Computed values

DFT-LDA predicts that a 2D slab of VPtS2Se2 (C2/m) (thickness of 2 layers) has a magnetic moment of 0.1 μB/atom.
HSE06 hybrid DFT gives the (110) surface plane of Co2Pd2Ni (I4mm) (7.4 Å thick film) a magnetic moment of 1.1 μB/atom.
HSE06 hybrid DFT predicts that the (11-20) surface of IrCo2 (P-6m2) (6.5 Å film) (remark: not the ground state; doubtful: the run may have ended in a false, metastable or unconverged electronic or spin state) has a magnetic moment of 1.6 μB/atom.
r2SCAN meta-GGA predicts that a 2D slab of MgMn2Cl6 (C2/m) (1-layer) (remark: not the ground state) has a magnetic moment of 1.1 μB/atom.
WC predicts that rhombohedral LaFeO3 (R-3c) has a magnetic moment of 0.8 μB/atom. Experimentally, LaFeO3 (orthorhombic perovskite, Pnma) has a saturation moment per atom of 0.0088 μB (single crystal, in a saturating field, weak ferromagnetic moment of canted antiferromagnet, bulk).
r2SCAN meta-GGA gives Eu2Ca4Sn3Pb5 (C2) a magnetic moment of 1.0 μB/atom.
r2SCAN meta-GGA gives the (110) surface of MnFeNiGa (F-43m) (6.0 Å film) a magnetic moment of 1.6 μB/atom.
DFT (PBEsol) predicts that the (110) surface of MnRuNiGa (F-43m) (8.3 Å film) has a magnetic moment of 0.9 μB/atom.